According to r²SCAN+D3(BJ)-ATM, SrCa3N2F2 (R-3m) has an orientationally averaged electronic relative permittivity ε$_r$,∞ of 4.083, an orientationally averaged refractive index in the long-wavelength limit of 2.021 and a Δn (n$_e$ − n$_o$) of 0.001.
According to r2SCAN meta-GGA, CaBi2O6 (P-31m) has an orientationally averaged electronic relative permittivity ε$_r$,∞ of 4.288 and an orientationally averaged refractive index in the long-wavelength limit of 2.071.
At the DFT (PBEsol) level, B$_2$NP (Pmc2$_1$, #26) (remark: doubtful) shows an orientationally averaged electronic relative permittivity ε$_r$,∞ of 9.630, an average κ$_L$ at 300 K of 149.0 W/m·K, an average lattice thermal conductivity of the isotopically pure crystal at 300 K of 159.5 W/m·K and an orientationally averaged refractive index in the long-wavelength limit of 3.103.
At the r2SCAN meta-GGA level, NaAuF4 (C2/m) shows an orientationally averaged electronic relative permittivity ε$_r$,∞ of 2.311 and an orientationally averaged refractive index in the long-wavelength limit of 1.520.
At the DFT (PBEsol) level, Li$_2$BeSiTe$_4$ (I$\bar{4}$, #82) (under 6 GPa pressure) (remark: doubtful) shows an orientationally averaged electronic relative permittivity ε$_r$,∞ of 7.774 and an orientationally averaged refractive index in the long-wavelength limit of 2.788.
At the r2SCAN meta-GGA level, SrLaAgS$_3$ (C2/m, #12) shows an orientationally averaged electronic relative permittivity ε$_r$,∞ of 5.941 and an orientationally averaged refractive index in the long-wavelength limit of 2.438.
At the DFT-LDA level, CdIn2SnO6 (R3) (remark: doubtful) shows an orientationally averaged electronic relative permittivity ε$_r$,∞ of 5.032 and an orientationally averaged refractive index in the long-wavelength limit of 2.243.
At the DFT (PBEsol) level, K$_2$TiTeO$_6$ (Fm$\bar{3}$m, #225) (at the lattice parameters of K$_2$HfTeO$_6$) (remark: doubtful) shows an orientationally averaged electronic relative permittivity ε$_r$,∞ of 5.907 and an orientationally averaged refractive index in the long-wavelength limit of 2.430.
At the r²SCAN+D3(BJ) level, Ga4S4TeSe (Imm2) shows an orientationally averaged electronic relative permittivity ε$_r$,∞ of 5.387 and an orientationally averaged refractive index in the long-wavelength limit of 2.321.
According to DFT (PBEsol), In$_2$Ga$_2$AsP$_3$ (C2, #5) (remark: doubtful) has an orientationally averaged electronic relative permittivity ε$_r$,∞ of 11.92 and an orientationally averaged refractive index in the long-wavelength limit of 3.452.
At the r²SCAN+D4 level, ordered Ga$_2$Te$_{1.5}$Se$_{1.5}$ (P1, #1) shows an orientationally averaged electronic relative permittivity ε$_r$,∞ of 7.921 and an orientationally averaged refractive index in the long-wavelength limit of 2.814.
At the EV93 level, BaMgPH (P6$_3$mc, #186) (ε$_{biax}$ = -3% in the (0001) plane, all other strains zero) shows an orientationally averaged electronic relative permittivity ε$_r$,∞ of 6.184 and an orientationally averaged refractive index in the long-wavelength limit of 2.487.
At the DFT (PBEsol) level, Cs$_2$NaGaH$_6$ (Fm$\bar{3}$m, #225) (at the lattice parameters of Cs$_2$NaInH$_6$) (remark: doubtful) shows an orientationally averaged electronic relative permittivity ε$_r$,∞ of 4.153 and an orientationally averaged refractive index in the long-wavelength limit of 2.038.
According to r2SCAN meta-GGA, ordered AlP$_{0.4}$As$_{0.6}$ (C2, #5) has an orientationally averaged electronic relative permittivity ε$_r$,∞ of 7.862 and an orientationally averaged refractive index in the long-wavelength limit of 2.804.
According to DFT (PBEsol), KSePS (Cc, #9) has an orientationally averaged electronic relative permittivity ε$_r$,∞ of 5.154 and an orientationally averaged refractive index in the long-wavelength limit of 2.270.
At the DFT (PBEsol) level, FrRbK$_2$OBr$_2$ (I4mm, #107) (remark: doubtful) shows an orientationally averaged electronic relative permittivity ε$_r$,∞ of 3.001 and an orientationally averaged refractive index in the long-wavelength limit of 1.732.